[r2SCAN] hP12-WB2 [P63/mmc], Ta substituting for W, 6.25% Ta: lattice constant a = 3.015 Å, lattice constant c = 14.01 Å, mean distance from the doped site to its 10 nearest neighbours = 2.360 Å, change in volume per atom = 0.368 %
[PBEsol] SiGe [C2/m], (001) surface, 13.4 Å film, hydrogen-capped: ionization potential = 4.67 eV
[r2SCAN] hexagonal close-packed yttrium (101̄1) surface, film 13.6 angstroms in thickness (remark: doubtful: it includes the strain energy of another functional's geometry): surface energy = 1.08 J/m2
[MACE-MPA-0 (machine-learned potential)] rhombohedral TiBiAl₂O₆ [R3]: shear modulus (Hill average) = 66.66 GPa, Young's modulus (Hill average) = 173.9 GPa, elastic constant C11 = 289.6 GPa, elastic constant C12 = 140.9 GPa, elastic constant C13 = 73.47 GPa, elastic constant C33 = 215.2 GPa
[PBEsol] RuNiGe2 [Pmn21], (100) surface, 6.3 Å film: theoretical band gap = 0.00 eV
[PBE] tetragonal CdInGaSe₄ [I4̄]: formation energy = -0.61 eV/atom
[PBEsol] monoclinic CaZrCo₄Si₄ [C2/m], neutral missing Si atom (v_Si) (site 1 of 2), 30-atom supercell, elemental reference states: formation energy = 3.90 eV
[PBEsol] orthorhombic ordered Hf₀.₆Zr₀.₄N (010) surface [Immm], film 4.5 angstroms in thickness: density of states within about 0.2 eV of the Fermi level = 0.420 states/eV per atom
[r2SCAN] tetragonal lead titanate, neutral Ti self-interstitial (Tiᵢ), 30-atom supercell, elemental reference states: formation energy = 1.27 eV
[LDA] orthorhombic ordered Y₂Se₀.₅S₀.₅Te₂ (100) surface [Imm2], film 6.7 angstroms in thickness (remark: doubtful: the gap is so narrow that the bands may be crossed or inverted): theoretical band gap = 0.03 eV
[PBEsol] InI (indium(I) iodide), (001)-oriented slab, ~12 Å thick, outermost In replaced by Au: electron affinity = 4.41 eV
[PBEsol] tetragonal Hf₃Si₂ [P4/mbm]: density of states within about 0.2 eV of the Fermi level = 0.712 states/eV per atom
[LDA] hexagonal Pt₆GeGaSi [P6̄] (remark: doubtful: it includes the strain energy of another functional's geometry): formation energy = -0.50 eV/atom
[r2SCAN] orthorhombic Mo₂CSi (100) surface [Pmn2₁], film 6.0 angstroms in thickness: density of states within about 0.2 eV of the Fermi level = 0.422 states/eV per atom
[MACE-MPA-0 (machine-learned potential)] hexagonal ordered Ta₀.₅Nb₀.₅N [P6̄m2], neutral Ta on the Nb site (Ta_Nb), 36-atom supercell, elemental reference states: formation energy = -0.06 eV
[MACE-MPA-0 (machine-learned potential)] L10 NiPt [P4/mmm]: volume = 13.4 Å³/atom
[PBE] monoclinic Sr₂Pb₂As₃Cl₃ [Cm]: volume = 29.3 Å³/atom
[bond-order (force field)] Cd4TeSe3 [P-43m]: volume = 29.1 Å³/atom
[PBE] hexagonal TiNb₂MoN₄ (112̄0) surface [P6̄m2], film 4.4 angstroms in thickness: mean distance to the nearest neighbour = 2.039 Å, distance between the film's outermost nuclei = 2.764 Å, shortest distance between two atoms = 1.931 Å
[PBEsol] trigonal TiNbAlC [P3̄m1]: density of states within about 0.2 eV of the Fermi level = 0.302 states/eV per atom
[PET-OMAD-S (machine-learned potential)] trigonal Hf₃ZrTi₂C₃N₃ [P31m]: formation energy = -1.28 eV/atom
[HSE06@PBE] orthorhombic ordered Mg₀.₅Cd₀.₅Se (110) surface [Pmn2₁], film 7.6 angstroms in thickness: theoretical band gap = 1.87 eV
[r2SCAN] YRu3B2 [P6/mmm], C substituting for B, 25% C: density of states within about 0.4 eV of the Fermi level = 0.576 states/eV per atom
[PBEsol] orthorhombic TaVO₄ (100) surface [Cmmm], film 9.8 angstroms in thickness: density of states within about 0.2 eV of the Fermi level = 0.411 states/eV per atom, spin polarisation near the Fermi level = 54.07 %